With r²SCAN on HSE06 geometries, we obtain for an O self-interstitial neighboring a Hf dopant on a Zr site in monoclinic zirconia (charge +1, spin 1/2, about C1 symmetry, nucleus: O with 1 O at 1.37 Å, 2 Zr at 2.19 to 2.58 Å and 1 Hf at 2.81 Å, part of the defect and with the most spin) (remark: this charge is never the stable one; the sign means little, as η is near 1) a ¹⁷O quadrupole coupling constant of 13.6 MHz.
With r²SCAN on HSE06 geometries, we obtain for an interstitial Cu atom neighboring a Ca dopant on an Al site in sapphire (alumina) (charge -1, spin 1/2, about C3 symmetry, nucleus: O with 3 Al at 1.78 to 1.85 Å and 1 Ca at 2.47 Å, 1.78 Å from the atom with the most spin, mean of 3 alike) (remark: this charge is never the stable one) a ¹⁷O quadrupole coupling constant of 2.82 MHz and a Voronoi spin population of the atom of 0.020 electrons.
With r²SCAN on HSE06 geometries, we obtain for a Si dopant on a Hf site neighboring an Al dopant on a Hf site in hafnium oxide (Pca2₁, No. 29) (charge 0, spin 1/2, about C1 symmetry, nucleus: O with 1 Si at 1.66 Å and 2 Hf at 2.19 to 2.34 Å, 2.57 Å from the atom with the most spin) (remark: a lower, rearranged state exists; the electron may be partly the host's own) a ¹⁷O quadrupole coupling constant of -4.20 MHz and a Voronoi spin population of the atom of 0.073 electrons.
Calculations on a S dopant on an O site neighboring an Al dopant on a Si site in α-quartz silica (charge +2, spin 1/2, about C1 symmetry, nucleus: O with 1 Si at 1.61 Å and 1 Al at 1.68 Å, 2.82 Å from the atom with the most spin) with r²SCAN on HSE06 geometries yield a ¹⁷O quadrupole coupling constant of -3.82 MHz and a Voronoi spin population of the atom of 0.041 electrons.